C_i near the SiO₂/4H-SiC(11̄00) interface, on the amorphous SiO₂ side of interface 2 at 0.6 Å, 1 O + 1 Si neighbours in the +2 state and 3 Si in the -2 state; TASK (remark: one site in one model; one charge is only metastable; the same calculation in HSE06 missed its lab check); +2/+1 CTL referenced to the 4H-SiC VBM -0.62 eV